compound  space group  system  theory  remark  result
α-CaB2H8  Fddd  neutral H vacancy (site 1 of 2), 44-atom cell  HSE  -  average displacement of first-nearest-neighbor atoms away from the defect site 0.010 Å; maximum host-atom displacement 1.544 Å
D022 VPd3  I4/mmm  Li substituting for Pd (site 2 of 2), 1 in 24  r²SCAN  doubtful  total spin magnetic moment of the cell 10.96 μ_B
Mn$_{3}$P  -  (001)-cut slab, thickness ~9 Å, V replacing the outermost Mn atoms  r²SCAN  doubtful  vacuum work function 4.4 eV
Cs$_{2}$PaF$_{7}$  C2/c, monoclinic  (001) face, film 3.5 angstroms in thickness  HISS  -  computed minimum vertical band gap 7.821 eV
Mg$_{2}$La$_{3}$In$_{4}$  C2/m, monoclinic  neutral Mg vacancy, relative to the pure elements, supercell of 36 atoms  SevenNet-0 (machine-learned potential)  -  E$_{form}$ 0.7 eV
AgCuIn$_{2}$Bi$_{2}$  F222, orthorhombic  (110) face, film 7.2 angstroms in thickness  BEEF-vdW  -  vacuum work function 4.3 eV
YWN$_{3}$  C2/m, monoclinic  (010) face, film 3.6 angstroms in thickness  r²SCAN+SOC  -  ionization energy 5.3 eV
Pd$_{8}$Al$_{2}$Sb  C2/m, monoclinic  (100) face, film 13.2 angstroms in thickness  r²SCAN  -  vacuum work function 4.5 eV
Mg$_{2}$TiGeN$_{4}$  Pmn2$_{1}$, orthorhombic  -  revTPSS  -  heat of formation -0.9 eV/atom
Hf$_{4}$ZrSe$_{10}$  C2/m, monoclinic  2D slab, 2 monolayers  rev-vdW-DF2  -  ionization energy 5.7 eV
FeZrAs2  P4/nmm  neutral As interstitial, 32-atom cell, from the pure elements  GGA-PBEsol  -  E$_{form}$ 4.6 eV
CrPt$_{7}$  Fm$\bar{3}$m, cubic  -  HSE12  doubtful: the cells may be in different spin or electronic states, so their differences needn't come from the stated change  spin polarization near the Fermi level -2.51 %
Ba3Rh7B2  C2/m  neutral B vacancy, 36-atom cell  r²SCAN  -  average displacement of first-nearest-neighbor atoms away from the defect site 0.015 Å; maximum host-atom displacement 0.078 Å
Ba$_{2}$Au$_{3}$Zn$_{4}$Sn  C222, orthorhombic  Cd atom occupying a Zn lattice site (site 2 of 3), site fraction 1/12  HSE  -  substitutional energy 0.1 eV
Fe$_{4}$Pt$_{3}$Pd$_{2}$  C2/m, monoclinic  -  TM  -  net magnetic moment μ 1.6 μ_B/atom
BaRuO$_{4}$  P2$_{1}$/c, monoclinic  N atom occupying an O lattice site (site 4 of 4), site fraction 1/16  r²SCAN+rVV10  doubtful  computed largest E$_{g}$ near the Fermi energy 1.419 eV
WSi5C6  Pmm2  neutral W vacancy, 48-atom cell, from the pure elements  r²SCAN+SOC  doubtful: it includes the strain energy of another functional's geometry  E$_{form}$ 1.8 eV
Nb$_{3}$VTe$_{8}$  R$\bar{3}$m, rhombohedral  2D slab, 2 monolayers  PBEsol+DMFT  not the ground state  highest long-lived on-site d-electron moment in the paramagnetic (PM) phase 1.983 μ_B; largest instantaneous d-electron local moment 2.546 μ_B
Ta5CN4  P-6m2  B substituting for N (site 2 of 2), 1 in 16  HISS  -  average DOS within approximately ±0.4 eV of the Fermi level 0.317 states/eV per atom
Co$_{4}$SnSb$_{12}$  Im$\bar{3}$, cubic  neutral Co vacancy, periodic cell with 34 atoms  PBEsol+DMFT  -  highest long-lived on-site d-electron moment in the paramagnetic (PM) phase 0.118 μ_B; largest instantaneous d-electron local moment 1.337 μ_B
CaPd3Bi  Imma  neutral Pd-on-Bi antisite, 30-atom cell, from the pure elements  GGA-PBEsol  -  E$_{form}$ 0.7 eV
Rh2AgSn2  P4/mbm  -  r²SCAN  -  heat of formation -0.3 eV/atom
InAl3P3As  C2  neutral P-on-As antisite, 48-atom cell  DD-PBE0  -  computed largest E$_{g}$ near the Fermi energy 1.673 eV; computed E$_{gap}$ (HOMO-LUMO) 1.673 eV
Ca$_{5}$Zn$_{2}$Al  Fmmm, orthorhombic  neutral Zn antisite on the Al site, periodic cell with 32 atoms  r²SCAN  -  average DOS within approximately ±0.4 eV of the Fermi level 0.791 states/eV per atom